GeI3Br4 [Amm2] by r2SCAN+rVV10 => net spin moment 0.0 Bohr magnetons per atom
Cd2ZnSe2S [Cmc21] by r2SCAN+rVV10 => net spin moment 0.0 Bohr magnetons per atom
ordered InSb0.5As0.5 [P-4m2, No. 115] by r2SCAN => net spin moment 0.0 Bohr magnetons per atom
CdC6O4N10H8 [C2/c, No. 15] by r2SCAN+rVV10 => net spin moment 0.0 Bohr magnetons per atom
Ba11Sr4PdO16 [I4/mmm, No. 139] by r2SCAN0 => net spin moment 0.0 Bohr magnetons per atom
Nb3W [Fm-3m, No. 225] by r2SCAN+rVV10 => net spin moment 0.0 Bohr magnetons per atom
W5FeB18 [P3m1, No. 156] by r2SCAN => net spin moment 0.1 Bohr magnetons per atom
Hf8GeTe7Se32 [C2/m, No. 12] by LDA => net spin moment 0.0 Bohr magnetons per atom